First-principles data

BaMgGaGe₂ (No. 119) by r2SCAN → intensity reflection coefficient at 450 nm 59 %, intensity reflection coefficient at 550 nm 53 %, intensity reflection coefficient at 633 nm 46 %, intensity reflection coefficient at 650 nm 45 %
Li4MnBr6F (F-43m) by r²SCAN+U+rVV10 → intensity reflection coefficient at 450 nm 9 %, intensity reflection coefficient at 550 nm 6 %, intensity reflection coefficient at 633 nm 4 %, intensity reflection coefficient at 650 nm 4 %
Sn₂AsTe (No. 166) by r²SCAN+rVV10 → intensity reflection coefficient at 450 nm 74 %, intensity reflection coefficient at 550 nm 71 %, intensity reflection coefficient at 633 nm 76 %, intensity reflection coefficient at 650 nm 76 %
BaAg₄Ge₂ (No. 65) by r2SCAN → intensity reflection coefficient at 450 nm 48 %, intensity reflection coefficient at 550 nm 52 %, intensity reflection coefficient at 633 nm 53 %, intensity reflection coefficient at 650 nm 53 %
Mg₂Pd₅Zn (No. 55) by r2SCAN → intensity reflection coefficient at 450 nm 57 %, intensity reflection coefficient at 550 nm 60 %, intensity reflection coefficient at 633 nm 64 %, intensity reflection coefficient at 650 nm 65 %
Hf₃Ag (No. 223) by r2SCAN → intensity reflection coefficient at 450 nm 56 %, intensity reflection coefficient at 550 nm 68 %, intensity reflection coefficient at 633 nm 68 %, intensity reflection coefficient at 650 nm 68 %
La₂SbS (No. 164) by r²SCAN+rVV10 → intensity reflection coefficient at 450 nm 32 %, intensity reflection coefficient at 550 nm 31 %, intensity reflection coefficient at 633 nm 27 %, intensity reflection coefficient at 650 nm 27 %
ScZr₂Rh₅ (No. 55) by r2SCAN → intensity reflection coefficient at 450 nm 50 %, intensity reflection coefficient at 550 nm 52 %, intensity reflection coefficient at 633 nm 55 %, intensity reflection coefficient at 650 nm 55 %
LaMg₂Sn₂ (No. 139) by r2SCAN → intensity reflection coefficient at 450 nm 51 %, intensity reflection coefficient at 550 nm 49 %, intensity reflection coefficient at 633 nm 53 %, intensity reflection coefficient at 650 nm 54 %
Pd₁₂PtBi₃ (No. 123) by r2SCAN → intensity reflection coefficient at 450 nm 65 %, intensity reflection coefficient at 550 nm 68 %, intensity reflection coefficient at 633 nm 65 %, intensity reflection coefficient at 650 nm 65 %
LaAgAl₄Ge₂ (No. 166) by r2SCAN → intensity reflection coefficient at 450 nm 51 %, intensity reflection coefficient at 550 nm 54 %, intensity reflection coefficient at 633 nm 51 %, intensity reflection coefficient at 650 nm 50 %
Ag₇S₅ (No. 12) by r2SCAN → intensity reflection coefficient at 450 nm 17 %, intensity reflection coefficient at 550 nm 26 %, intensity reflection coefficient at 633 nm 42 %, intensity reflection coefficient at 650 nm 44 %
CaScIn (No. 194) by r2SCAN → intensity reflection coefficient at 450 nm 36 %, intensity reflection coefficient at 550 nm 55 %, intensity reflection coefficient at 633 nm 58 %, intensity reflection coefficient at 650 nm 58 %
LaNiAuGe₂ (No. 119) by r2SCAN → intensity reflection coefficient at 450 nm 47 %, intensity reflection coefficient at 550 nm 48 %, intensity reflection coefficient at 633 nm 45 %, intensity reflection coefficient at 650 nm 45 %
Ni₂Au (No. 227) by r2SCAN → intensity reflection coefficient at 450 nm 52 %, intensity reflection coefficient at 550 nm 60 %, intensity reflection coefficient at 633 nm 63 %, intensity reflection coefficient at 650 nm 63 %
La2Ir3AuGe4 (P-4m2) by r2SCAN → intensity reflection coefficient at 450 nm 39 %, intensity reflection coefficient at 550 nm 43 %, intensity reflection coefficient at 633 nm 48 %, intensity reflection coefficient at 650 nm 49 %
ScZrS₂ (No. 160) by r2SCAN → intensity reflection coefficient at 450 nm 45 %, intensity reflection coefficient at 550 nm 51 %, intensity reflection coefficient at 633 nm 62 %, intensity reflection coefficient at 650 nm 62 %
Pd₁₂GaBi₃ (No. 123) by r2SCAN → intensity reflection coefficient at 450 nm 65 %, intensity reflection coefficient at 550 nm 67 %, intensity reflection coefficient at 633 nm 65 %, intensity reflection coefficient at 650 nm 65 %
Ba₂PdGa₃ (No. 69) by r2SCAN → intensity reflection coefficient at 450 nm 37 %, intensity reflection coefficient at 550 nm 64 %, intensity reflection coefficient at 633 nm 66 %, intensity reflection coefficient at 650 nm 66 %
Mg₅Rh₆As (No. 71) by r2SCAN → intensity reflection coefficient at 450 nm 51 %, intensity reflection coefficient at 550 nm 55 %, intensity reflection coefficient at 633 nm 57 %, intensity reflection coefficient at 650 nm 58 %
Ca₂Pd₃Ga₄Ge (No. 115) by r2SCAN → intensity reflection coefficient at 450 nm 54 %, intensity reflection coefficient at 550 nm 63 %, intensity reflection coefficient at 633 nm 64 %, intensity reflection coefficient at 650 nm 65 %
Ba₃O₂F (No. 71) by r2SCAN → intensity reflection coefficient at 450 nm 2 %, intensity reflection coefficient at 550 nm 5 %, intensity reflection coefficient at 633 nm 67 %, intensity reflection coefficient at 650 nm 72 %
Sr₄Au₂N (No. 139) by r2SCAN → intensity reflection coefficient at 450 nm 33 %, intensity reflection coefficient at 550 nm 35 %, intensity reflection coefficient at 633 nm 34 %, intensity reflection coefficient at 650 nm 35 %
HfZr₂NiIr₂Ga₃ (No. 38) by r2SCAN → intensity reflection coefficient at 450 nm 51 %, intensity reflection coefficient at 550 nm 47 %, intensity reflection coefficient at 633 nm 53 %, intensity reflection coefficient at 650 nm 53 %
Ba₂InN (No. 63) by r²SCAN+rVV10 → intensity reflection coefficient at 450 nm 42 %, intensity reflection coefficient at 550 nm 44 %, intensity reflection coefficient at 633 nm 43 %, intensity reflection coefficient at 650 nm 42 %
D022 zirconium trialuminide by r2SCAN → intensity reflection coefficient at 450 nm 53 %, intensity reflection coefficient at 550 nm 51 %, intensity reflection coefficient at 633 nm 46 %, intensity reflection coefficient at 650 nm 46 %
Ru2B3 (P63/mmc) by r2SCAN → intensity reflection coefficient at 450 nm 44 %, intensity reflection coefficient at 550 nm 39 %, intensity reflection coefficient at 633 nm 39 %, intensity reflection coefficient at 650 nm 40 %
WFeNiIr (No. 119) by r2SCAN → intensity reflection coefficient at 450 nm 57 %, intensity reflection coefficient at 550 nm 59 %, intensity reflection coefficient at 633 nm 61 %, intensity reflection coefficient at 650 nm 61 %
Ni3P2 (C2/m) by r2SCAN → intensity reflection coefficient at 450 nm 43 %, intensity reflection coefficient at 550 nm 47 %, intensity reflection coefficient at 633 nm 51 %, intensity reflection coefficient at 650 nm 52 %
LaPd₂Au (No. 51) by r2SCAN → intensity reflection coefficient at 450 nm 47 %, intensity reflection coefficient at 550 nm 50 %, intensity reflection coefficient at 633 nm 55 %, intensity reflection coefficient at 650 nm 55 %
Ag2Zn5Ga4 (C2/m) by r2SCAN → intensity reflection coefficient at 450 nm 81 %, intensity reflection coefficient at 550 nm 79 %, intensity reflection coefficient at 633 nm 80 %, intensity reflection coefficient at 650 nm 80 %
HfRh₄Al₃ (No. 166) by r2SCAN → intensity reflection coefficient at 450 nm 39 %, intensity reflection coefficient at 550 nm 46 %, intensity reflection coefficient at 633 nm 46 %, intensity reflection coefficient at 650 nm 46 %